Computed values

With PBEsol, with HSE06's band energies, we obtain for CaP in P-62m a hole transport relaxation time τ_h of 26 fs, a hole mobility μ_h along the tetragonal, trigonal or hexagonal c axis of 110 cm2/V·s, a μ_h (best axis, full matrix elements) of 110 cm2/V·s, a magnitude of the thermoelectric power α for hole doping of 10¹⁸ cm⁻³ within that model of 400 μV K⁻¹, a hole DOS effective mass from the HSE06 band structure of 0.58 m0 and an electron mobility perpendicular to the c axis in a tetragonal, trigonal or hexagonal crystal of 22 cm2/V·s.

With PBEsol, with HSE06's band energies, we obtain for RhSbS in P213 (remark: not converged) a hole transport relaxation time τ_h of 70 fs, a μ_h (best axis, full matrix elements) of 300 cm2/V·s, a hole mobility weighted by the density-of-states effective mass to the power 3/2 of 540 cm2/V·s and an ambipolar mobility μ_a of 32.2 cm2/V·s.